Computed values

compound & space group & system & functional & density of states N(E) averaged over approximately EF ± 0.2 eV [states/eV per atom] \\
\hline
Li2Pt & #191 & (11-20) surface plane, d_slab = 6.3 Å & PBE & 0.274 \\